Calculated properties

| compound | symmetry | case | method | remark | result |
|---|---|---|---|---|---|
| La2ZnPtO6 | P21/c | - | MACE-MPA-0+D3(BJ) (machine-learned potential) | - | volume 13 Å³/atom |
| MnZnGa₄O₈ | F4̄3m | - | BEEF-vdW | - | mean electron mass 0.21 m_e |
| gamma-Nb₅Si₃ | - | Nb-site Sc (8-fold site), 1/20 substitution | HSE06 | - | substitution energy 0.6 eV |
| ZrTaSi (001) | I4/mmm | t_film = 7.3 Å | HSE06 | - | theoretical band gap 0.0 eV |
| Ag₃TaSSe₃ | R3m | neutral S vacancy, 32-atom supercell | r2SCAN | - | mean outward shift of the defect site's first shell of neighbours -0.587 Å; largest shift of a host atom 0.854 Å |
| Zn₃SSe₂ (100) | I4̄m2 | t_film = 3.9 Å | PBEsol | - | surface energy 0.4 J/m2 |
| MnAl₁₂ | Im3̄ | Al-site Co, 4.17% Co-doped | PBEsol | - | density of states within about 0.4 eV of the Fermi level 0.462 states/eV per atom |
| PtAu₂Zn | P4mm | - | r2SCAN | - | energy of formation -0.2 eV/atom |
| ZnN₂H₄Te | P2₁ | neutral H vacancy (site 4 of 4), 32-atom supercell | Hartree-Fock | - | theoretical widest gap near the Fermi level 8.663 eV; theoretical gap between filled and empty levels 8.663 eV |
| NaMgSb | P4/nmm | Na-site Cd, 6.25% Cd-doped | revPBE0 | doubtful | theoretical widest gap near the Fermi level 0.640 eV; theoretical gap between filled and empty levels 0.640 eV; net spin moment of the cell 1 μB |
| Nb₃Rh₇ (100) | C2/m | t_film = 20.6 Å | PBEsol | - | density of states within about 0.2 eV of the Fermi level 0.708 states/eV per atom |
| Ag₃PS₄ | Pmn2₁ | P-site Bi, 1/4 substitution | r2SCAN | - | substitution energy 1.7 eV |
| ordered Cd₀.₅Zn₀.₅SiAs₂ | I4̄ | Zn-site Hg, 1/8 substitution | r2SCAN0 | - | theoretical widest gap near the Fermi level 2.636 eV; theoretical gap between filled and empty levels 2.636 eV |
| MgRuRhSi (110) | F4̄3m | t_film = 12.6 Å | BEEF-vdW | - | work function 4.5 eV |
| Sr₂Cu | C2/m | neutral Cu vacancy, 36-atom supercell, Cu-rich conditions | HSE06 | doubtful: it includes the strain energy of another functional's geometry | defect formation energy 0.5 eV |
| LaAg₃Al | I4mm | Al-site In, 1/5 substitution | r2SCAN | - | lattice constant a 4.449 Å; lattice constant c 11.29 Å; mean distance from the doped site to its 5 nearest neighbours 2.752 Å; change in volume per atom 1.689 % |
| D03 Fe₃Co | Fm3̄m | - | LDA | - | volume 11 Å³/atom |
| LaMn7O12 | Im-3 | Sn substituting for Mn (4-fold site), 1 in 14 | PBEsol+DMFT | - | largest lasting moment of a d shell in the paramagnet 3.973 μB; largest instantaneous moment of a d shell 4.093 μB |
| CuGeNO (010) | Pmc2₁ | t_film = 13.5 Å | HSE06 | - | ionization energy 6.2 eV |
| Na₂MgIrO₄ | P2/m | - | SevenNet-l3i5 (machine-learned potential) | - | energy of formation -1.6 eV/atom |
| LN-type ZnSnO₃ | - | Sn-site Mo, 1/8 substitution | r2SCAN | doubtful: two programs disagree under PBEsol | largest spin moment on one atom 1.656 μB |
| BaMoF6 | - | (11-20) film, about 11 Å thick (on the ordered crystal's own axes), with Cl for the outermost F | PBEsol | - | largest spin moment on one atom 1.368 μB |
| ZrPdIn2 | Cmcm | (001) surface, 3.5 Å film | optB88-vdW | - | density of states within about 0.2 eV of the Fermi level 1.649 states/eV per atom |
| Rh2Cu2Zn3 | R-3m | (0001) surface, 12.0 Å film | MACE-MPA-0 (machine-learned potential) | - | surface energy 1.3 J/m2 |